Computed values

[r²SCAN] GaSO5H in C2/c: E_f = -1.59 eV atom⁻¹
[r2SCAN+rVV10] C5H3CuIN3S in P21/c: E_f = 0.13 eV atom⁻¹
[r2SCAN+rVV10] AlYBa2Se5 in P-1: E_f = -2.04 eV atom⁻¹
[r²SCAN] Sc6SiAs2Te3 in C2/m: E_f = -1.38 eV atom⁻¹
[r2SCAN+rVV10] MnCeRbS3 in Cmcm: E_f = -1.77 eV atom⁻¹
[r²SCAN] Y4LaS6 in Cmcm: E_f = -2.38 eV atom⁻¹
[r²SCAN] La2ScAg3Sn4 in P-4m2: E_f = -0.54 eV atom⁻¹
[r2SCAN+U] CoZnAg2F6 in P21/c: E_f = -1.97 eV atom⁻¹
[r²SCAN] AlNi15Co4 in P4/mmm: E_f = -0.07 eV atom⁻¹
[r²SCAN] Pd3IrB2 in C2/m: E_f = -0.25 eV atom⁻¹
[r²SCAN] NpCaLi2F8 in C2: E_f = -3.81 eV atom⁻¹
[r2SCAN+U] ErCu3O8Se2Cl in Pmmn: E_f = -1.47 eV atom⁻¹
[r²SCAN] TmYb2B2O6 in C2/m: E_f = -3.01 eV atom⁻¹
[r²SCAN] NiHf2AsP in P63/mmc: E_f = -1.15 eV atom⁻¹
[r²SCAN] Ca2AgSi2 in C2/m: E_f = -0.50 eV atom⁻¹
[r²SCAN] Ga2ZnNi2 in P4/mbm: E_f = -0.27 eV atom⁻¹